ScTa3O9 [Pnma] by HSE12 => calculated band gap 4.6 eV
PdNi2InSb [P3m1] by DFT-HSE06 => calculated band gap 0.0 eV
InGaAl8As4P6 [Pm], (001) in-plane biaxial strain of +1.5%, no out-of-plane cell relaxation by GW (G0W0@PBEsol) => calculated band gap 2.0 eV
BaSrCrNbO6 [F-43m], AFM, alternating (001) planes by DD-RSH-CAM => calculated band gap 4.8 eV
Ti3Ga3Al2 [Pmmm] by DFT-r2SCAN => calculated band gap 0.0 eV
BaSr3Zr4O12 [P-42m], (001) biaxial strain, ε = +1% by MN15-L => calculated band gap 4.2 eV
Pb2AlNbO6 [Fm-3m], lattice fixed to that of Ba2AlNbO6 by rSCAN => calculated band gap 3.0 eV
CrRh3 [Pm-3m], spin arrangement: tetrahedral by DFT (LDA) => calculated band gap 0.0 eV
PdO2F2 [P-1], (100) biaxial strain, ε = +0.8% by HSE06+D3(BJ) => calculated band gap 2.1 eV
TaNb3B4 [Pm-3m], +1.6% uniaxial strain along [110] by DFT (LDA) => calculated band gap 0.0 eV
C2H4Sb4 [P21/c], (010) biaxial strain, ε = +1% by optB88-vdW => calculated band gap 0.0 eV
In3GaAl6As6Sb4 [C2], -1% strain applied along the [100] axis by DFT-PBEsol => calculated band gap 0.6 eV
TlInB2O6 [R-3], (11-20) biaxial strain, ε = -3% by DFT (LDA) => calculated band gap 1.8 eV
cubic Hf3N4, -1.2% strain applied along the [111] axis by HISS => calculated band gap 2.4 eV; vs expt.: unstrained Hf3N4 (cubic (c-Hf3N4), I-43d): band gap = 1.8 eV
PtS2Cl6 [P-1] by DFT-PBEsol => calculated band gap 1.8 eV
GeN [Pnnm] by GLLB-SC (remark: doubtful: the result may owe much to the strain of another method's geometry) => calculated band gap 1.6 eV
Ti2ZnN MAX phase, +2.25% shear deformation between [0001] and [11-20] by vdW-DF => calculated band gap 0.0 eV
FeRh4ZnCd2 [P4/mmm], lattice fixed to that of FeRh4ZnIn2 by DFT-HSE06 => calculated band gap 0.0 eV
MgMnRu2 [R-3m] by v2-sregTM => calculated band gap 0.0 eV
CIN [P4/nmm], on the lattice of CBrN by HSE06+D3 => calculated band gap 5.3 eV
PtAu5 [P-62m], -3% uniaxial deformation along [1-100], cell otherwise fixed by DFT-PBEsol => calculated band gap 0.0 eV
palmierite-type Ba3Nb2O8 [R-3m] by DFT-HSE06 => calculated band gap 6.2 eV
YSiNO2 [Imma] by DFT-HSE06 => calculated band gap 3.8 eV
Mg2GeO4 [I4/mmm], under 16 GPa by r2SCANh => calculated band gap 5.0 eV; vs expt.: Mg2GeO4 (spinel, Fd-3m): optical gap = 5.1 eV (film, spectroscopic ellipsometry)
MgCd2Hg2Te5 [Imm2], +4.5% biaxial strain in the (001) plane by GW (G0W0@r2SCAN) => calculated band gap 0.7 eV
Pu4LuCo3 [I4/mcm] by AM05 (remark: doubtful) => calculated band gap 0.0 eV
PbSrCrSnO6 [F-43m], on the lattice of BaSrCrSnO6 by PBEsol+DMFT => calculated band gap 0.4 eV
L12 CoPt3, (110) biaxial strain, ε = +2% by DFT-r2SCAN => calculated band gap 0.0 eV
Ti2Fe2Ir4CoNi3Ga4 [Fmm2] by PBEsol+DMFT => calculated band gap 0.0 eV
kesterite-type Cu2ZnSnS4, under 8 GPa by MS2 => calculated band gap 0.7 eV
C10H2F4O2Se [P-1] by r2SCAN+rVV10 => calculated band gap 3.1 eV
Ag2In2STe3 [C2], under 1.5 GPa by DFT-HSE06 => calculated band gap 1.1 eV